{"compound": "ZnSiN₂ (11-20)", "space_group": "No. 166", "system": "4.2 Å film", "method": "GGA-PBEsol", "surface energy [J/m2]": 2.6}
{"compound": "Cs₂SrV₄O₁₂", "space_group": "No. 123", "system": "point defect F_O (2-fold site), 4.17% F", "method": "GGA-PBEsol", "net spin moment of the cell [μB]": 1, "largest spin moment on one atom [μB]": 0.355}
{"compound": "BaSrF₄", "space_group": "No. 166", "method": "LDA (VWN)", "mean electron effective mass [m_e]": 0.49}
{"compound": "CaAg", "system": "thin film exposing the (001) face, about 14 Å thick, with Au for the outermost Ag", "method": "PBEsol+D3(BJ)", "density of states within about 0.2 eV of the Fermi level [states/eV per atom]": 0.602}
{"compound": "Rb4FeSbCl12", "space_group": "P4/mmm", "method": "GGA-PBEsol", "density of states within about 0.4 eV of the Fermi level [states/eV per atom]": 0.198, "spin polarisation near the Fermi level [%]": 42.70, "largest spin moment on one atom [μB]": 3.931}
{"compound": "TiMoN (110)", "space_group": "No. 109", "system": "4.4 Å film", "method": "vdW-DF-C09", "work function [eV]": 3.4}
{"compound": "CuPt-type InGaP₂", "method": "HSE06@PBE", "calculated band gap [eV]": 1.5, "expt.": "band gap = 1.85 eV (CuPt-ordered, 298 K, ordered alloy, smallest gap observed)"}
{"compound": "GaAl₂BP₄", "space_group": "No. 25", "system": "point defect Ge_B, 1 in 4", "method": "GGA-PBEsol", "calculated widest gap near the Fermi level [eV]": 0.616, "calculated gap between filled and empty levels [eV]": 0.000}
{"compound": "HfZrSiGe", "space_group": "Pmn21", "method": "PET-MAD-S 1.6 (machine-learned potential)", "bulk modulus [GPa]": 128}
{"compound": "K₂MnS₂", "space_group": "No. 72", "system": "point defect Br_S, 12.5% Br", "method": "RPBE", "net spin moment of the cell [μB]": 19, "largest spin moment on one atom [μB]": 4.379}
{"compound": "BiSb3Se2Te4", "system": "Ti substituting for Sb (site 2 of 3) in a sheet, 1 in 6", "method": "LDA", "remark": "doubtful", "work function [eV]": 4.4}
{"compound": "WMoO₆", "space_group": "No. 99", "system": "point defect Nb_W, 1 in 4", "method": "r²SCAN", "lattice constant a [Å]": 5.318, "lattice constant c [Å]": 4.029, "change in volume per atom [%]": 1.203}
{"compound": "ZrNCl", "system": "point defect Se_Cl in a sheet, 1 in 8", "method": "GGA-PBEsol", "lattice constant a [Å]": 3.592, "height between the outermost atoms [Å]": 6.329, "mean distance from the doped site to its 6 nearest neighbours [Å]": 2.991, "change in area per atom [%]": 0.046}
{"compound": "zinc-blende CdSe (110)", "space_group": "No. 216", "system": "12.9 Å film", "method": "PBE+D3(BJ)", "remark": "doubtful: it includes the strain energy of another functional's geometry", "surface energy [J/m2]": 0.5}
{"compound": "MnPd₂", "space_group": "No. 62", "system": "point defect Co_Mn, 1 in 8", "method": "WC", "density of states within about 0.4 eV of the Fermi level [states/eV per atom]": 0.673, "spin polarisation near the Fermi level [%]": 25.30, "net spin moment of the cell [μB]": 2.252, "largest spin moment on one atom [μB]": 3.984}
{"compound": "Ta₂O₅ (010)", "space_group": "No. 65", "system": "6.6 Å film", "method": "GGA-PBE", "ionization energy [eV]": 5.6}
{"compound": "Mg₂Zn₃O₅", "space_group": "No. 44", "system": "point defect N_O (site 3 of 3), 20% N", "method": "r²SCAN", "lattice constant a [Å]": 3.191, "lattice constant b [Å]": 15.92, "lattice constant c [Å]": 4.730, "mean distance from the doped site to its 4 nearest neighbours [Å]": 2.021, "change in volume per atom [%]": 1.568}
{"compound": "Pb₂ZrTiO₆", "space_group": "No. 8", "system": "neutral point defect V_O (next to 2 Zr), 30-atom cell, from the pure elements", "method": "r2SCAN+rVV10", "remark": "doubtful: it includes the strain energy of another functional's geometry", "formation energy [eV]": 5.7}
{"compound": "SiGe", "space_group": "No. 51", "method": "r²SCAN", "calculated smallest direct gap [eV]": 0.809}
{"compound": "MgAl₂H₈", "space_group": "No. 164", "system": "2D sheet, 2 layers", "method": "PBEsol+D3(BJ)", "cleavage energy [J/m2]": 0.5}
{"compound": "Bi₂Sb₂Se₃Te₃", "space_group": "No. 8", "method": "vdW-DF-C09", "remark": "doubtful: it includes the strain energy of another functional's geometry", "formation energy [eV/atom]": -0.2}
{"compound": "B31 NiSi (001)", "system": "8.3 Å film", "method": "GGA-PBE", "work function [eV]": 4.4, "expt.": "NiSi (Pnma): work function = 4.82 eV"}
{"compound": "příbramite (CuSbSe2)", "space_group": "Pnma", "system": "(010) surface, 10.1 Å film", "method": "GGA-PBE", "electron affinity [eV]": 4.4, "expt.": "CuSbSe2 (Pnma): electron affinity = 3.84 eV (hydrazine solution-processed film, from valence band edge plus gap)"}
{"compound": "In₅P₃As₂ (100)", "space_group": "No. 119", "system": "6.3 Å film", "method": "SevenNet-0 (machine-learned potential)", "surface energy [J/m2]": 0.5}
{"compound": "zinc-blende MgSe (110)", "system": "8.4 Å film", "method": "GGA-PBEsol", "mean distance to the nearest neighbour [Å]": 2.517, "distance between the film's outermost nuclei [Å]": 6.632, "shortest distance between two atoms [Å]": 2.501}
{"compound": "Mg₅ZnO₆ (100)", "space_group": "No. 12", "system": "19.2 Å film", "method": "GGA-PBE", "mean distance to the nearest neighbour [Å]": 2.120, "distance between the film's outermost nuclei [Å]": 17.17, "shortest distance between two atoms [Å]": 2.099}
{"compound": "CuScAsCl", "space_group": "No. 160", "system": "2D sheet, 2 layers", "method": "HSE", "net magnetic moment [μB/atom]": 0.2}
{"compound": "IrTe₂", "space_group": "No. 12", "method": "AM05", "density of states within about 0.4 eV of the Fermi level [states/eV per atom]": 0.280}
{"compound": "Zn₄Se₃S", "space_group": "No. 215", "method": "GGA-PBEsol", "volume [Å³/atom]": 22}
{"compound": "Ti₅NiBPbSi", "space_group": "No. 6", "method": "GGA-PBE", "density of states within about 0.4 eV of the Fermi level [states/eV per atom]": 0.973}
{"compound": "HfZrSe₂Te₂", "space_group": "No. 12", "method": "rev-vdW-DF2", "calculated band gap [eV]": 0.0}
{"compound": "4H-SnS2", "space_group": "P63mc", "system": "sheet, 1 layer", "method": "PBE+D3", "remark": "doubtful: it includes the strain energy of another functional's geometry", "formation energy [eV/atom]": -0.4}